- CuAl2 in I4/mcm, no. 140, Al-rich by 0.2 at.%: r²SCAN + dilute-defect thermodynamics (remark: this method missed its lab check on diffusion in compounds; a lower path may exist) effective activation energy for diffusion along c via the Cu antisite-vacancy pair at 300 °C (formation + migration) 3.41 eV